Computed values

hexagonal In5C3N [P63mc] by PET-MAD-S 1.6 (machine-learned potential) => energy of formation 0.67 eV/atom
Pb7ZnTe8 [Pmmm] by PBEsol => energy of formation -0.32 eV/atom
rhombohedral LaK2CsI6 [R3] by SevenNet-0 (machine-learned potential) => energy of formation -1.68 eV/atom
rhombohedral CuSr2Ge [R3m] by HSE06 (remark: doubtful: it includes the strain energy of another functional's geometry) => energy of formation -0.39 eV/atom
tetragonal Rb2SeCl4Br2 [I4/mmm] by PBEsol+D3(BJ)-ATM => energy of formation -1.30 eV/atom
trigonal PdMg2 [P-3m1] by AM05 => energy of formation -0.45 eV/atom
tetragonal SnHgAg2S4 [I-42m] by r2SCAN+D3(BJ)-ATM => energy of formation -0.36 eV/atom
hexagonal CuAgLa2Si2 [P-6m2] by LDA => energy of formation -0.58 eV/atom
SnHfO3 [R3m] by r2SCAN => energy of formation -2.70 eV/atom
trigonal Zn2Ti [P-3m1] by optB86b-vdW => energy of formation -0.14 eV/atom
rhombohedral KBrCl2 [R-3m] by LDA => energy of formation -1.29 eV/atom
monoclinic NbWGeSi3 [Cm] by r2SCAN => energy of formation -0.29 eV/atom
Mg5HgO6 [Amm2] by PBEsol => energy of formation -2.27 eV/atom
monoclinic AlGa4InNAs5 [Cm] by HSE06 (remark: doubtful: it includes the strain energy of another functional's geometry) => energy of formation -0.37 eV/atom
Sr2CdCu [R3m] by r2SCAN => energy of formation -0.14 eV/atom
monoclinic Pd2Co3Fe [P2/m] by optB86b-vdW (remark: doubtful: it includes the strain energy of another functional's geometry) => energy of formation 0.07 eV/atom
BaSrCaFeS6 [F-43m] by mBEEF => energy of formation -1.20 eV/atom
monoclinic Ga2Al3NPAs3 [Cm] by PBEsol => energy of formation -0.38 eV/atom
tetragonal Li2RbTeF [P4/mmm] by HSE06 => energy of formation -1.52 eV/atom
HgCd2S2Te [P3m1] by PBEsol => energy of formation -0.40 eV/atom
trigonal Sn3Pb3S2Se4 [P-3m1] by SG4 => energy of formation -0.48 eV/atom
Hf2SSeTe2 [P3m1] by rVV10 => energy of formation -1.10 eV/atom
tetragonal Pd3Sc2Mg [P4/mmm] by LDA => energy of formation -0.86 eV/atom
BeAlSiPN2 [Cc] by PBEsol => energy of formation -0.86 eV/atom